{"formula": "Cs2CaZrTe4", "sg": "P2/m", "xc": "r2SCAN meta-GGA", "bulk modulus [GPa]": 28}
{"formula": "AsI3", "sg": "P-3", "xc": "r²SCAN+rVV10", "theoretical density [g cm⁻³]": 4.91, "E_coh per atom [eV/atom]": 2.05, "measured": "AsI3 (R-3): density 4.69 g/cm³ (298 K), cohesive energy 1.76 eV per atom (heats of formation)"}
{"formula": "BiAlSiO5", "sg": "P2_1/c", "xc": "r2SCAN meta-GGA", "V/N [Å³ per atom]": 11.7}
{"formula": "Ca3Mg2Te5", "sg": "P63/mmc", "xc": "r²SCAN+rVV10", "shear modulus G [GPa]": 28, "E [GPa]": 69}
{"formula": "Sc17Mo3TcO35F(101) surface", "sg": "P1", "xc": "r2SCAN meta-GGA", "surface energy per unit area [J/m²]": 1.21}
{"formula": "Nb2WB2(211) surface", "sg": "P4/mbm", "xc": "r2SCAN meta-GGA", "WF [eV]": 4.15}
{"formula": "Ta4Se9", "sg": "P3m1", "xc": "r²SCAN+rVV10", "calculated bandgap energy [eV]": 0.00}
{"formula": "Fe2W3O12", "sg": "Pbcn", "xc": "r²SCAN+U", "formation energy [eV/atom]": -2.01}
{"formula": "AuMoN2", "sg": "P63/mmc", "case": "(20-23) surface", "xc": "DFT (PBEsol)", "surface energy per unit area [J/m²]": 2.03}
{"formula": "TlNiAlBr6", "sg": "P-1", "xc": "r2SCAN meta-GGA", "remark": "the magnetic order is undecided", "largest local moment [μB]": 1.57, "saturation magnetisation μ_0M_s [T]": 0.08, "E(lowest non-FM order) − E(FM) [meV per magnetic atom]": -2}
{"formula": "Ir2Ga", "sg": "Pnma", "xc": "r2SCAN meta-GGA", "calculated bandgap energy [eV]": 0.00}
{"formula": "BaGeB2O6", "sg": "I4/m", "xc": "G0W0@r²SCAN", "calculated QP gap at the G0W0 level [eV]": 7.25}